First-principles data

crystal; system; theory; remark; removal energy of the most easily removed site found, with surface species providing any ligands [eV]
initially bare diamond(100), with symmetric dimers (2×1), after adsorbing 15.8 HF per nm²; removal of one surface atom as CF2(g), 1.01 nm² cell; HSE06//r2SCAN+rVV10; "not checked against measurements; an upper bound; r2SCAN+rVV10's magnetism here may be an artefact"; 6.04
dimerized Ge(100)-(2×1) surface with one H per dimer atom, after 1.6 O/nm² are adsorbed; removal of one surface atom as GeO(g), 1.28 nm² cell; RPBE//r2SCAN+rVV10; "not checked against measurements; a rebuilt layer, which a real surface needn't reach; an upper bound"; 2.81
GaN(0001), with NH2 on three in four of the top Ga atoms and NH3 on the rest, after adsorbing 3.8 HCl per nm²; removal of one surface atom as GaCl3(g), 1.05 nm² cell; rev-vdW-DF2//r2SCAN+rVV10; "not checked against measurements; a rebuilt layer, which a real surface needn't reach; an upper bound; the polar slab has an unscreened field"; 3.51
rearranged form of fluorinated monoclinic HfO2(-111), with F, after adsorbing 4.6 HF per nm²; removal of one surface atom as H2O(g), 1.31 nm² cell; HSE06//r2SCAN+rVV10; "not checked against measurements; a rebuilt layer, which a real surface needn't reach; an upper bound"; 0.93
VN(100), initially unterminated, after 3.0 N/nm² were exchanged for 3 Cl each; removal of one surface atom as VCl4(g), 0.67 nm² cell; r2SCAN+rVV10; "not checked against measurements; a rebuilt layer, which a real surface needn't reach; an upper bound; its electronic state is in doubt"; 3.68
1L-MoS₂ after S → F exchange of 8.6 S per nm²; removal of one surface atom as MoF6(g), 1.40 nm² cell; HSE06//r2SCAN+rVV10; "not checked against measurements; a rebuilt layer, which a real surface needn't reach; an upper bound"; 9.98
initially clean GaAs(110) after adsorption of 4.4 Br atoms per nm²; removal of one surface atom as GaBr3(g), 1.35 nm² cell; RPBE//r2SCAN+rVV10; "not checked against measurements; a rebuilt layer, which a real surface needn't reach; an upper bound"; 1.64
monolayer-H-terminated 4H-SiC(0001̄), one H per surface C atom, after adsorbing 12.2 O per nm²; removal of one surface atom as Si(g), 0.98 nm² cell; rev-vdW-DF2//r2SCAN+rVV10; "not checked against measurements; a rebuilt layer, which a real surface needn't reach; an upper bound; on the hexagonally stacked one of this polytype's two terraces"; 12.53
rearranged amorphous SiO₂ with free OH groups after adsorption of 2.8 HCl/nm²; removal of one surface atom as H2O(g), 1.45 nm² cell; rev-vdW-DF2//r2SCAN+rVV10; "not checked against measurements; a rebuilt layer, which a real surface needn't reach; an upper bound; one patch of a glass that a learned potential made"; 0.84
Pd(100) slab, initially bare, with Cl surface coverage of 0.8 atoms per square nanometre; removal of one surface atom as Pd(g), 1.21 nm² cell; RPBE//r2SCAN+rVV10; "not checked against measurements; an upper bound; its electronic state is in doubt; r2SCAN+rVV10's magnetism here may be an artefact"; 3.38
initially bare In0.5Ga0.5As(110), after adsorbing 8.2 Cl per nm²; removal of one surface atom as InCl3(g), 1.46 nm² cell; HSE06//r2SCAN+rVV10; "not checked against measurements; a rebuilt layer, which a real surface needn't reach; an upper bound; the alloy is an ordered stand-in"; 1.59
HCl/GeO₂(110) (rutile, 8.4 molecules nm⁻² adsorbed on the clean surface); removal of one surface atom as GeCl4(g), 1.07 nm² cell; rev-vdW-DF2//r2SCAN+rVV10; "not checked against measurements; an upper bound; sensitive to the slab's thickness"; 0.62
Co(0001) slab, initially bare, with Cl surface coverage of 14.3 atoms per square nanometre; removal of one surface atom as CoCl2(g), 0.63 nm² cell; r2SCAN+rVV10; "not checked against measurements; a rebuilt layer, which a real surface needn't reach; an upper bound"; 1.07
initially bare tetragonal SrTiO3(001), TiO2-ended, after adsorbing 2.5 HF per nm²; removal of one surface atom as H2O(g), 1.21 nm² cell; RPBE//r2SCAN+rVV10; "not checked against measurements; a rebuilt layer, which a real surface needn't reach; an upper bound"; 0.85
clean (2×2) adatom-reconstructed Si(111) surface, with rest atoms, after uptake of 2.6 Br atoms/nm²; removal of one surface atom as SiBr4(g), 1.53 nm² cell; r2SCAN+rVV10; "not checked against measurements; an upper bound"; 5.18
pristine Cu₂O(111) after adsorption of 7.3 HBr/nm²; removal of one surface atom as H2O(g), 1.24 nm² cell; HSE06//r2SCAN+rVV10; "not checked against measurements; a rebuilt layer, which a real surface needn't reach; an upper bound"; 0.33